DFT results

Within r²SCAN, a neutral Ru vacancy (site 1 of 3) in Ru5Ti4Si (P4/mmm) (calculated in a cell of 40 atoms) is found to have a N(E) within ~0.4 eV of E_F of 0.296 states/eV per atom.

O incorporated on the C sublattice (site 4 of 6) in AlTa2Ti2C3 (P3m1) (x_O = 16.7%) was studied in HSE03, where its N(E) within ~0.4 eV of E_F equals 0.283 states/eV per atom.